Q: What does PBEsol give for the (100) surface of Y4Ru3Ni [I4/mmm] (4.7 Å film)?
A: The N(E) within ~0.2 eV of E_F is 1.030 states/eV per atom.

Task: estimate the HSE06 result for hexagonal Ga3RhSc3Si2 [P-62m].
Answer: N(E) within ~0.2 eV of E_F 0.220 states/eV per atom

Q: What does PBEsol give for hexagonal V2ScB6 [P6/mmm]?
A: The N(E) within ~0.2 eV of E_F is 0.301 states/eV per atom, the arithmetic mean of the Voigt and Reuss shear moduli is 247.7 GPa, the E_VRH is 564.7 GPa, the elastic stiffness c11 is 652.2 GPa, the elastic stiffness c12 is 81.31 GPa and the elastic stiffness c13 is 118.5 GPa.

Q: What does r2SCAN give for a (10-11)-oriented surface of diyttrium carbide electride (9.1 Å film)?
A: The N(E) within ~0.2 eV of E_F is 0.994 states/eV per atom.

Q: What does r2SCAN+SOC give for a (110)-oriented surface of orthorhombic Au3Pt [Pmmm] (4.6 Å film)?
A: The N(E) within ~0.2 eV of E_F is 0.590 states/eV per atom.

Q: What does HSE06 give for tetragonal ordered Ta0.8Nb0.2W [P4/mmm]?
A: The N(E) within ~0.2 eV of E_F is 0.622 states/eV per atom.

Q: What does HSE06 give for a (100)-oriented surface of monoclinic Ru7Nb6Ta [C2/m] (9.2 Å film)?
A: The N(E) within ~0.2 eV of E_F is 0.472 states/eV per atom.

Task: estimate the r2SCAN+D3(BJ) result for a (100)-oriented surface of tetragonal RuMoV [P4/nmm] (6.0 Å film).
Answer: N(E) within ~0.2 eV of E_F 0.911 states/eV per atom